Simulation summary

DFT-PBE gives TaSiCSn in Pmm2 (-0.5% uniaxial deformation along [001]) a lattice constant a of 2.998 Å, a unit cell dimension b of 3.110 Å, a c-axis lattice parameter of 7.310 Å, a density of 8.277 g cm⁻³, a mean nearest-neighbor separation of 2.142 Å and a shortest Ta–X distance (X in the first shell) of 2.700 Å.
DFT-PBE predicts that LaCeCu2Sn2 in P-3m1 (+1.5% (11-20) biaxial strain) has a lattice constant a of 4.626 Å, a c-axis lattice parameter of 8.154 Å, a density of 7.159 g cm⁻³, a mean nearest-neighbor separation of 2.868 Å, a shortest La–X distance (X in the first shell) of 3.390 Å and a longest La bond length in the first coordination shell of 3.489 Å.